EAM (force field) gives Co₂Au₃ (space group R-3m) a bulk modulus of 176 GPa.
PBE gives W2MoSi6 (space group C222) a bulk modulus of 216 GPa.